Computed values

A Zn_Cu center in AlCuTi (I4mm) (1 out of 9) was studied in r2SCAN, where its ΔE_sub equals 0.09 eV.
Within r2SCAN, Sc2AsPO6 (R3m) is found to have an enthalpy of formation of -2.68 eV/atom.
A sheet of MnGa2S4 (R3m) (2 layers) was studied in rev-vdW-DF2, where its magnetic moment per atom equals 0.61 μB per atom.
The (010) surface of RbLiCdS2 (C2/m) (8.4 Å film) was studied in HSE06, where its mean NN distance equals 2.562 Å, its film thickness t from the outermost nuclear positions equals 6.716 Å and its shortest interatomic contact equals 2.336 Å.
Within HISS, the (110) surface of Fe2CoAl (F-43m) (6.0 Å film) is found to have a calculated E_gap of 0.00 eV.
The (100) surface of Ba2SbSnP (P21/m) (7.4 Å film) was studied in N12-SX, where its ionization energy equals 2.88 eV.
Within HSE12s, a Co_Rh center in PtRhGe2 (Pmn2_1) (1 out of 8) is found to have a DOS within ~0.4 eV of EF of 0.146 states/eV per atom.
A slab model of the (010) surface of Ni5Mg (thickness ≈ 11 Å, Au substituted for the outermost Ni) was studied in LDA, where its DOS within ~0.2 eV of EF equals 1.007 states/eV per atom, its spin polarisation near the Fermi level equals -47.92 % and its largest single-site spin moment (m_max) equals 0.418 μB.
Within HSE06+D3(BJ), a Pb_Ga center in GaIn5Se3S3 (P3m1) (1 out of 4) is found to have a calculated HOMO-LUMO energy gap ΔEHL of 0.000 eV.
ordered Sn0.25Si0.25Ge0.5 (P-4m2) was studied in r²SCAN50, where its calculated largest spacing between adjacent energy levels near the Fermi level equals 2.413 eV and its calculated HOMO-LUMO energy gap ΔEHL equals 2.413 eV.
Al4Fe3 (C2/m) was studied in PBEsol, where its DOS within ~0.4 eV of EF equals 0.626 states/eV per atom, its spin polarisation near the Fermi level equals -31.91 % and its largest single-site spin moment (m_max) equals 1.934 μB.
a (0001)-oriented Al4CoIr2 surface (R-3m) (19.9 Å thick film) was studied in r2SCAN, where its γ_surf equals 1.62 J m⁻².
Within r²SCAN+rVV10, a neutral S vacancy (next to 3 Zr) in Hf2ZrS2Se4 (P3m1) (36-atom cell) is found to have a mean outward NN displacement Δr around the defect of 0.068 Å and a maximum host-atom displacement Δr_max of 0.069 Å.
The (100) surface of TiNbO4 (Pmma) (3.9 Å film) was studied in r2SCAN, where its DOS within ~0.2 eV of EF equals 0.211 states/eV per atom, its spin polarisation near the Fermi level equals 99.18 % and its largest single-site spin moment (m_max) equals 0.358 μB.
Within r²SCAN+D3(BJ), a two-dimensional crystal of CrTe2I (C2/m) (1L) is found to have a cleavage energy Ecl of 0.31 J m⁻².
Within HSE06, a Mg_Cu center (next to 4 Al and 4 Cu) in beta1-AlCu3 (1 out of 24) is found to have a ΔE_sub of 0.61 eV.
The (100) surface of SnHg3Se4 (I-42m) (12.5 Å film) was studied in WC, where its ionization energy equals 4.82 eV.
a (110)-oriented SnVO4 surface (I4_1md) (13.9 Å thick film) was studied in HSE06, where its largest single-site spin moment (m_max) equals 0.935 μB.
Within rev-vdW-DF2, a sheet of HfTaTi2Se8 (C2/m) (2 layers) is found to have a calculated E_gap of 0.00 eV.
An Al_Ge center in PtSrBaGe (R3m) (1 out of 7) was studied in optB88-vdW, where its ΔE_sub equals -0.01 eV.
An Al_Sn center (site 1 of 2) in ordered Na0.5Li0.5SnBr3 (R3) (1 out of 6) was studied in PBEsol (remark: doubtful: the moment doesn't fit the electron count, so bands are partly filled on this k-mesh), where its net μ_spin per cell equals 0.556 μB and its largest single-site spin moment (m_max) equals 0.181 μB.
Within LDA, a Sb_Se center in ordered BeSe0.5Te0.5 (P-4m2) (1 out of 16) (remark: doubtful) is found to have a net μ_spin per cell of 0.262 μB and a largest single-site spin moment (m_max) of 0.046 μB.
Within LDA, Au3Sc4Ge (R-3m) (remark: doubtful: it includes the strain energy of another functional's geometry) is found to have an enthalpy of formation of -0.85 eV/atom.
RhNbBaO6 (P312) was studied in PBEsol+DMFT, where its maximum PM-phase persistent d-shell moment equals 1.349 μB and its maximum instantaneous local moment of a d shell equals 1.857 μB.
PbPdYb (P-62m) was studied in PET-OMat-S (machine-learned potential), where its enthalpy of formation equals -0.70 eV/atom.
Within HISS, a neutral V_Zr center in ZrLaGe (I4/mmm) (supercell size: 30 atoms) is found to have a DOS within ~0.4 eV of EF of 0.922 states/eV per atom.
Ag2Ni6RhAl7 (I-42m) was studied in MACE-MPA-0 (machine-learned potential) (remark: doubtful: the cell and its end members may not have kept one structure), where its Al4Ni3Ag–Rh4Ni3Ag mixing energy (P-4m2 endmembers as reference) equals -145.9 meV atom⁻¹.
A neutral V_Cd center (site 4 of 4) in Cd2MgS2Se (Cm) (supercell size: 36 atoms) was studied in DD-r²SCANH, where its calculated largest spacing between adjacent energy levels near the Fermi level equals 2.775 eV and its calculated HOMO-LUMO energy gap ΔEHL equals 2.775 eV.
Within PBEsol, PtNbTa4 (Amm2) (remark: doubtful: the cell and its end members may not have kept one structure) is found to have a Nb5Pt–Ta5Pt mixing energy (Cmmm endmembers as reference) of -11.86 meV atom⁻¹.
a (100)-oriented AgMgBaGe2 surface (I-4m2) (4.5 Å thick film) was studied in r2SCAN (remark: doubtful), where its DOS within ~0.2 eV of EF equals 0.415 states/eV per atom.
A neutral vanadium-on-tantalum antisite defect in Pt6VTa (P4/mmm) (32 atoms per supercell, pure elements as reference) was studied in MACE-MPA-0 (machine-learned potential), where its ΔEf equals 0.72 eV.
a (100)-oriented Ag2GeSSe2 surface (Cmc2_1) (12.1 Å thick film) was studied in PBEsol, where its calculated direct gap Eg,dir equals 0.722 eV.